Calculated properties

[DFT (LDA)] niobium diselenide, Se-site As (As(Se)) in a sheet, with 7.14% arsenic and -0.75% equibiaxial strain in the sheet plane: vacuum work function = 5.7 eV
[DFT (LDA)] rock-salt ScN (Fm-3m), (001) surface, 13.5 Å film: vacuum work function = 3.9 eV
[DFT-PBEsol] Cr3MnGaAl (P4mm), (110) surface, 8.2 Å film (remark: doubtful): vacuum work function = 4.9 eV
[TPSS] Zn2PBr (P3m1), sheet, 3 layers (remark: doubtful): vacuum work function = 3.8 eV
[DFT-PBE] orthorhombic NiPdSi2 (Pmn21), (010) surface plane, 10.7 Å thick layer: vacuum work function = 4.7 eV
[DFT-PBEsol] Sb2STe2, neutral Sb vacancy (V(Sb)) (6-fold site) in a sheet, 35-site supercell (remark: doubtful): vacuum work function = 5.7 eV
[DFT-PBEsol] FeB-type hafnium monosilicide, (100) surface plane, 3.4 Å thick layer: vacuum work function = 3.3 eV
[DFT-PBEsol] rhombohedral MoTiC2 (R-3m), (11-20) surface plane, 7.6 Å thick layer: vacuum work function = 4.1 eV